Calculations on the etch step (*O)2Si(OH)2 + H2O(g) → (*O)Si(OH)3 + *OH (H2O breaking the Si-O back bond, with a neighbouring group of the surface as the proton's relay; once the site has reacted with 1 H2O) on non-crystalline SiO2 with free OH at an areal density of 1.4 nm⁻² (at the Si atom initially coordinated to four O atoms at 1.61, 1.63, 1.63 and 1.64 Å, breaking the 1.63 Å bond, 1.45 nm² supercell) with r2SCAN+rVV10 (remark: one patch of a glass that a learned potential made; one site of one small amorphous model; the surface is metastable, as it has a lower form) yield a highest occupied level of the slab relative to the vacuum level before reaction of -7.82 eV and a lowest unoccupied orbital energy of the initial slab on the absolute vacuum scale of -1.82 eV.